{"formula": "reaction Ni(CH2CHCH2)(Cp)* → Ni(Cp)* + CH2CHCH2* on Ni/Si-terminated NiSi(111) precovered with 5.2 Cl per nm²", "case": "cell cross-section 1.16 nm^2", "xc": "RPBE//rev-vdW-DF2", "remark": "the layer rearranges into a higher form than its reference, and a lower one may exist; the search may have missed a lower arrangement of the layer; the reactant is unbound in this method, so this means little", "activation energy from the adsorbed reactant [eV]": 2.01}
{"formula": "IGZO (InGaZnO₄)", "sg": "No. 10", "case": "zinc-on-gallium antisite paired with substitutional nitrogen on the oxygen site, cation-ordered structure, O site coordinated by 2 Ga + 2 Zn, average distance 1.99 Å, total magnetic moment 2 μB for q = 0 and 1 μB for q = -1, metastable configuration for q = -1", "xc": "HSE06 hybrid DFT", "remark": "one charge is never the lowest (negative U); the pair isn't bound at some charges; such values missed their lab check", "emission bandwidth at 0 K for electron capture by a center of charge 0 [eV]": 0.47, "PL FWHM (0 K, hole capture, initial charge -1) [eV]": 0.41}
{"formula": "cubic indium oxide", "case": "substitutional nitrogen on the oxygen site paired with substitutional magnesium on the indium site, charge +2, C1 symmetry, local vibrational mode: the highest of 2, mainly a stretch of O-N", "xc": "PBEsol at r2SCAN's lattice", "remark": "its lab check passed, but had no case like this", "mode frequency (harmonic) [cm-1]": 1386}
{"formula": "As-vacancy defect close to the Al₂O₃-on-GaAs(001) interface (GaAs termination: Ga)", "case": "d = 1.7 Å from interface 1 on the GaAs side, upper GaAs (001) face with cation termination contacting Al₂O₃, 4×Ga coordination", "xc": "HSE06 hybrid DFT", "remark": "one site in one model; the defect moves or rebonds away from this site; this method missed its lab check", "isotropic 69Ga hyperfine parameter at the most spin-polarized atom in charge state +2 [MHz]": -16.4}
{"formula": "unsupported 6-cation-layer (010) slab cleaved from ferroelectric o-HfO₂ (Pca21)", "case": "top and bottom surfaces each with 2 adsorbed H₂O per 26 Å² cell, polar direction c", "xc": "PBEsol on r2SCAN+rVV10 geometries", "remark": "the same calculation in r2SCAN+rVV10 missed its lab check; the bare film is only metastable", "E_ads per H₂O on the clean slab (negative if exothermic) [eV]": -1.736}
{"formula": "α-cristobalite SiO2(101) with 4.9 single silanols per nm²", "case": "band of the O-H stretch of weakly hydrogen-bonded OH bonded to Mg and Si (one mode per cell) at the reacting site after the step Mg-O-H* + HfCl4 → Mg-O-HfCl3* + HCl (earlier: MgCp2 binds at O-H and loses Cp as CpH, then H2O replaces the grafted group's Cp with OH, releasing CpH), 1.6 nm² cell", "xc": "GGA-PBEsol", "remark": "such values missed their lab check in r2SCAN+rVV10; the product may have lower forms", "harmonic normal-mode frequency [cm-1]": 3287}
{"formula": "single Ir adatom at a B-type step on Ir(111) with 50% Ge in the edge row, at every other site", "xc": "transition-state theory on r2SCAN+rVV10", "remark": "this method missed its lab check on barriers; the adatom is metastable, as it's lower once it enters or rearranges the surface; the added element's arrangement is assumed", "terrace diffusion hop rate per path at 25 °C [s⁻¹]": 8.3e+06}
{"formula": "diamond cubic silicon", "sg": "No. 227", "case": "sulfur on a lattice site paired with nitrogen on a lattice site, total magnetic moment 0 μB for q = +1 and 1 μB for q = 0", "xc": "HSE06 hybrid DFT", "remark": "depends on the cell's size; such barriers missed their lab check, and real ones can be far lower", "electron capture barrier Eb (classical, CCD, initial charge state q = +1) [eV]": 0.07, "nonradiative electron capture barrier in the Marcus approximation, charge state +1 before capture [eV]": 0.04}
{"formula": "Ti2AlC", "sg": "P63/mmc", "case": "Sc migration by the vacancy mechanism, on Al's site, paired with a vacancy of Al", "xc": "r2SCAN meta-GGA", "remark": "not checked against measurements; a structure wasn't relaxed in its final electronic state", "impurity–vacancy binding energy (positive if attractive) [eV]": 0.00}
{"formula": "wurtzite GaN", "sg": "P63mc", "case": "Ca on Ga's site next to Mg on Ga's site, charge -1, spin 1/2, about Cs symmetry, nucleus: N with 2 Ga at 1.93 Å, 1 Mg at 2.09 Å and 1 Ca at 2.23 Å, with the most spin", "xc": "DD-PBE0 on HSE06 geometries", "¹⁴N isotropic hyperfine coupling constant [MHz]": 22.9, "dipolar hyperfine coupling T of ¹⁴N (A∥ = A_iso + 2T) [MHz]": 36.0, "quadrupolar coupling constant CQ for nitrogen-14 [MHz]": 4.54, "atomic spin population (Voronoi partitioning) [electrons]": 0.771}
{"formula": "polar orthorhombic Hf₀.₅Zr₀.₅O₂ (space group 29) with cation-site Zn at 3.12% and compensating O vacancies on 1.56% of the O sublattice", "case": "(001) epitaxial film, biaxial strain of +2%, alloy modelled by one Zr₁₆Hf₁₅ZnO₆₃ SQS, spatially uniform switching via a tetragonal structure", "xc": "GGA-PBEsol", "remark": "not checked against measurements; the tetragonal structure is no minimum here, so the path may pass by others", "energy offset of the reversed-polarization state from the starting state, without dopant migration [meV per formula unit]": 8.3, "ferroelectric polarization Ps along c, half of the total reversal 2P_s [μC/cm²]": 42.9}
{"formula": "amorphous In-Ga oxide (In:Ga = 1:1)", "case": "O atom (bonded to 2 In and 1 Ga; 3.41 Å from the defect) at an O vacancy (charge +2; the missing O was bonded to 1 In and 2 Ga; nearest metals In at 2.4 Å, Ga at 2.9 Å, In at 3.3 Å, Ga at 3.4 Å and Ga at 3.5 Å)", "xc": "r2SCAN meta-GGA", "remark": "such values missed their lab check; a learned potential made the glass; includes a lasting rearrangement of the glass", "C_Q (e²qQ/h) of ¹⁷O [MHz]": 6.23, "EFG asymmetry parameter η": 0.63}